BaCrSe2 (space group P4/nmm) / DFT-PBE / density 5.21 g/cm³ / energy above competing phases 80 meV/atom / cohesive energy 3.99 eV/atom / states at Fermi level 0.04 per eV per atom
CuAuS (space group Fddd) / DFT-r2SCAN / formation energy -0.06 eV per atom
ThMgAg2 (space group Fm-3m) / DFT-r2SCAN / formation energy -0.15 eV per atom
Ti3InC2 (space group P63/mmc) / DFT-r2SCAN / volume 13.4 Å³ per atom